Task: estimate the DFT-PBE result for In4AlGaP4As2 (#21).
Answer: mean electron effective mass 0.05 m_e

Q: What does DFT-r2SCAN give for TaNb5O15 (P1) (remark: doubtful)?
A: The mean electron effective mass is 2.09 m_e.

Q: What does DFT (LDA) give for In4AlGaP3As3 (#8) (remark: doubtful: the gap is so narrow that the bands may be inverted)?
A: The mean electron effective mass is 0.04 m_e.

Q: What does DFT-r2SCAN give for spinel Y2CdSe4 (#227)?
A: The mean electron effective mass is 0.20 m_e.

Q: What does DFT (LDA) give for ordered GeSe0.25S0.75 (#160)?
A: The mean electron effective mass is 0.33 m_e.

Task: estimate the PBE+D3(BJ) result for RbAlO2 (#33).
Answer: mean electron effective mass 0.38 m_e

Q: What does mBJ give for NaLaHf2O6 (#44) (remark: doubtful)?
A: The mean electron effective mass is 7.47 m_e.

Task: estimate the PBE+D3 result for Na3AsS4 (#114).
Answer: mean electron effective mass 0.58 m_e

Task: estimate the SCAN result for ordered Sn0.25Ge0.25Si0.5O2 (#2).
Answer: mean electron effective mass 0.33 m_e

Task: estimate the MS2 result for a two-dimensional crystal of ordered GaSe0.625Te0.25S0.125.
Answer: mean electron effective mass 0.21 m_e

Task: estimate the PBE+D3(BJ) result for a sheet of In2TeSe (R3m) (1 layer).
Answer: mean electron effective mass 0.17 m_e

Q: What does DFT-PBE give for SrPbZrTiO6 (#6) (remark: doubtful)?
A: The mean electron effective mass is 0.98 m_e.

Task: estimate the DFT-PBEsol result for HfGe2SiO8 (#6).
Answer: mean electron effective mass 0.40 m_e

Q: What does DFT-PBEsol give for Sr5Ta2Nb2O15 (P-3m1)?
A: The mean electron effective mass is 0.71 m_e.

Task: estimate the DFT-PBE result for ordered AlSb0.75As0.25 (#215).
Answer: mean electron effective mass 0.17 m_e

Q: What does DFT-r2SCAN give for Ge2PBr (Pmn21) (remark: doubtful: the k-points may have missed a band edge, or a crossing of bands)?
A: The mean electron effective mass is 0.54 m_e.

Q: What does GLLB-SC give for ordered Mg0.5Hg0.5Se (#115)?
A: The mean electron effective mass is 0.13 m_e.

Q: What does r2SCAN+D3(BJ) give for a two-dimensional crystal of InTeI (#14) (1-layer)?
A: The mean electron effective mass is 0.74 m_e.

Q: What does DFT-PBE give for LaScTa2O8 (#82) (remark: doubtful)?
A: The mean electron effective mass is 2.53 m_e.

Task: estimate the GLLB-SC result for a two-dimensional crystal of ordered Hf0.5Zr0.5SSe (#10) (1-layer).
Answer: mean electron effective mass 0.42 m_e

Task: estimate the BLYP+D3(BJ) result for ordered In0.75Al0.25P0.75Sb0.25 (#39) (remark: doubtful: the gap is so narrow that the bands may be inverted).
Answer: mean electron effective mass 0.06 m_e

Q: What does rSCAN give for ordered Sn0.5Ge0.5Se0.5S0.25Te0.25 (#6) (remark: doubtful)?
A: The mean electron effective mass is 0.22 m_e.

Task: estimate the TPSS result for YScTaNbO8 (#3) (remark: doubtful).
Answer: mean electron effective mass 2.69 m_e

Q: What does DFT-PBEsol give for Ca4SiBr4 (#215)?
A: The mean electron effective mass is 0.19 m_e.

Task: estimate the DFT-PBE result for MgZn4O5 (I-4).
Answer: mean electron effective mass 0.20 m_e

Task: estimate the PW91 result for Ca4SbAsSe (#156).
Answer: mean electron effective mass 0.82 m_e

Q: What does DFT (LDA) give for ordered Ga0.5Al0.5Sb0.75As0.25 (#6) (remark: doubtful: the gap is so narrow that the bands may be inverted)?
A: The mean electron effective mass is 0.06 m_e.

Q: What does DFT (LDA) give for a sheet of Sn5S9Se (Cm) (1 layer) (remark: doubtful)?
A: The mean electron effective mass is 0.36 m_e.

Task: estimate the GLLB-SC result for a two-dimensional crystal of SnO (#31) (3 ML).
Answer: mean electron effective mass 0.39 m_e

Task: estimate the DFT-PBE result for HfSn2GeO8 (#10).
Answer: mean electron effective mass 0.22 m_e

Q: What does DFT-PBE give for Pb4SnSeTe4 (#160) (remark: doubtful)?
A: The mean electron effective mass is 0.13 m_e.

Q: What does DFT-PBE give for ordered Mo0.75W0.25Se0.5Te1.5 (#25)?
A: The mean electron effective mass is 0.66 m_e.